Simulation summary

formula  space group  functional  formation energy per atom [eV per atom]  observed
Mn$_{5}$Fe$_{3}$  Cmmm, No. 65  r2SCAN meta-GGA  0.07  -
LiPt$_{7}$  Fm$\bar{3}$m, No. 225  r2SCAN meta-GGA  -0.27  -
barium bromate (Ba(BrO$_{3}$)$_{2}$)  Fdd2, No. 43  r2SCAN meta-GGA  -0.74  Ba(BrO3)2 (phase not stated): formation enthalpy = -752.66 kJ/mol (298 K)
ThGe  Fm-3m  r2SCAN meta-GGA  -0.92  -
Zr$_{5}$Ru$_{19}$P$_{12}$  P$\bar{6}$2m, No. 189  GGA-PBEsol  -0.88  -
Cr3GeN  P-421m  GGA-PBEsol  -0.36  -
Sr$_{6}$ZrO$_{8}$  Fm$\bar{3}$m, No. 225  r2SCAN meta-GGA  -3.17  -
Ho$_{5}$Ni$_{2}$Bi  I4/mcm, No. 140  r2SCAN meta-GGA  -0.52  -
tin(IV) sulfide (SnS$_{2}$)  R$\bar{3}$m, No. 166  r2SCAN+rVV10  -0.52  SnS2 (P-3m1): formation enthalpy = -167.4 kJ/mol (298 K)
Zr$_{8}$FeRh$_{3}$  C222, No. 21  r2SCAN meta-GGA  -0.43  -
Zr$_{2}$MoO$_{6}$  C2/m, No. 12  r2SCAN meta-GGA  -3.08  -
Y$_{2}$MnCrO$_{6}$  P2$_{1}$/c, No. 14  r2SCAN meta-GGA  -3.12  -